Simulation summary

Crystal & Symmetry & Method & Shear modulus μ [GPa] & Young modulus [GPa] & measured \\
\hline
trigonal NaSn2F9 & P-3c1, trigonal & r2SCAN meta-GGA & 17 & 40 & - \\
orthorhombic GaAsO4 & Cmcm, orthorhombic & r2SCAN+rVV10 & 67 & 167 & - \\
tetragonal Be3N4Te & I-42m, tetragonal & r2SCAN meta-GGA & 140 & 336 & - \\
hexagonal ordered Rb0.5Na0.5DyO2 & P6_3/mmc, hexagonal & DFT (PBEsol) & 42 & 108 & - \\
monoclinic ordered LiSrSc0.5Al0.5N2 & P2_1, monoclinic & r2SCAN meta-GGA & 58 & 144 & - \\
hexagonal CaSe & P6_3/mmc, hexagonal & r2SCAN meta-GGA & 31 & 77 & - \\
CoSeS & P213 & r2SCAN meta-GGA & 60 & 152 & - \\
trigonal Ni2RuPt4Ag2 & P-3m1, trigonal & r2SCAN meta-GGA & 72 & 192 & - \\
tetragonal Cu3Hg2Al3Te8 & P-4, tetragonal & r2SCAN meta-GGA & 22 & 59 & - \\
monoclinic NaLiMgSiTe4 & Pc, monoclinic & r2SCAN+rVV10 & 8 & 22 & - \\
orthorhombic Cd9Te7Se2 & Cmc2_1, orthorhombic & r2SCAN+rVV10 & 13 & 36 & - \\
tetragonal Bi4PdO5(SO4)2 & P-4, tetragonal & r2SCAN meta-GGA & 15 & 37 & - \\
Ba6Pd3Au & P21/m & r2SCAN meta-GGA & 8 & 21 & - \\
cubic TiRh3 & Pm-3m, cubic & r2SCAN meta-GGA & 140 & 354 & - \\
monoclinic Nb2S & C2/m, monoclinic & r2SCAN+D4 & 63 & 164 & - \\
tetragonal ordered WGe1.5Si0.5 & P-4m2, tetragonal & r2SCAN meta-GGA & 138 & 334 & - \\
monoclinic Ag4V2O7 & C2/c, monoclinic & r2SCAN meta-GGA & 11 & 29 & - \\
monoclinic PrAgSe2 & P2_1/c, monoclinic & r2SCAN meta-GGA & 24 & 63 & - \\
rhombohedral Si3N4 & R3, rhombohedral & r2SCAN meta-GGA & 116 & 285 & Si3N4 (P63/m): Young's modulus = 300 GPa (ceramic, hot-pressed, fully dense); Si3N4 (phase not stated): shear modulus = 121 GPa (ceramic, 298 K, extrapolated to zero porosity) \\
Sc2AsP & R-3m & DFT (PBEsol) & 61 & 152 & - \\
monoclinic ordered Na0.5Li1.5Si2O5 & C2/m, monoclinic & r2SCAN+rVV10 & 29 & 74 & - \\
monoclinic BiInHf2Ti4O16 & P2/c, monoclinic & r2SCAN+rVV10 & 71 & 186 & - \\
rhombohedral MgAl2GeO6 & R-3, rhombohedral & r2SCAN meta-GGA & 126 & 317 & - \\
monoclinic CsSc6Se8 & P2/m, monoclinic & r2SCAN meta-GGA & 22 & 57 & - \\
Na15AuMo8O32 & C2/m & r2SCAN meta-GGA & 31 & 78 & - \\
tetragonal BaLaHf2N4 & P4mm, tetragonal & r2SCAN meta-GGA & 35 & 97 & - \\
monoclinic InGaO3 & C2/m, monoclinic & DFT (PBEsol) & 56 & 149 & - \\
monoclinic Sc6GeC2Se3 & C2/m, monoclinic & r2SCAN meta-GGA & 70 & 171 & - \\
cubic Ti3MoN4 & Pm-3m, cubic & r2SCAN meta-GGA & 166 & 422 & - \\
trigonal Mg2In2SeS4 & P-3m1, trigonal & r2SCAN+rVV10 & 20 & 53 & - \\
orthorhombic Sc3GeSi4 & Amm2, orthorhombic & r2SCAN meta-GGA & 69 & 167 & - \\
orthorhombic La4MgSi4 & Pnma, orthorhombic & r2SCAN meta-GGA & 33 & 85 & - \\